DFT results

## monoclinic Ga6PNAs3Sb [Pm]
optB88-vdW results
remark: doubtful: it includes the strain energy of another functional's geometry
ΔE_mix vs. Pmm2 Ga6P2As3Sb and Pmm2 Ga6N2As3Sb: 11.81 meV atom⁻¹

## tetragonal Rh4Co5 [I4/mmm]
DFT (PBEsol) results
magnetization M: 1.01 Bohr magnetons per atom

## tetragonal La3Ag2Zn(110) surface [P4/mmm], 5.3 Å film
vdW-DF2 results
density of states within about 0.2 eV of the Fermi energy: 1.786 states/eV per atom

## tetragonal LaSc2Al2(100) surface [P4/mbm], 4.3 Å film
r2SCAN meta-GGA results
density of states within about 0.2 eV of the Fermi energy: 1.430 states/eV per atom

## monoclinic Ga5AlP4As2(010) surface [Cm], 5.8 Å film
HISS+SOC results
electron affinity (EA): 4.85 eV

## ScAlN2 [P2/m], neutral Al vacancy (site 1 of 2), 48-atom cell, from the pure elements
PET-OMAD-S (machine-learned potential) results
defect formation energy: 7.24 eV

## Hf3Zr2S2Se8 [Cm], sheet, 1 layer
r2SCAN+D3(BJ) results
cleavage energy: 0.34 J/m2

## AgCuIn4 [Fmmm], Li substituting for Cu, 1 in 4
vdW-DF results
remark: doubtful: it includes the strain energy of another functional's geometry
substitution energy E_sub: -0.78 eV

## FePt6Ni5 [Cmmm], neutral Pt vacancy (next to 2 Fe, 6 Ni and 4 Pt), 36-atom cell
r2SCAN meta-GGA results
density of states within about 0.4 eV of the Fermi energy: 0.815 states/eV per atom
DOS spin polarization near E_F: -53.28 %
total spin magnetic moment of the cell: 30.04 μ_B
maximum local spin moment: 3.467 μ_B

## trigonal YH6Cu3O6Cl3 [P-3m1], F on the Cl site (F_Cl) (14-fold site), 1 in 6
HSE06 hybrid DFT results
remark: not the ground state; doubtful
calculated width of the largest electronic gap close to E_F: 3.718 eV

## D03 Fe3Ga, Ru on the Fe site (Ru_Fe) (next to 8 Fe), 1 in 24
r2SCAN meta-GGA results
remark: doubtful
substitution energy E_sub: 0.33 eV

## cubic Mn4Ir7Ge6 [Im-3m], Mg on the Mn site (Mg_Mn), 1 in 8
r2SCAN meta-GGA results
remark: not the ground state
a: 8.044 angstrom
average nearest-neighbor distance at the 12-coordinate dopant site: 2.884 angstrom
change in average atomic volume: 0.257 %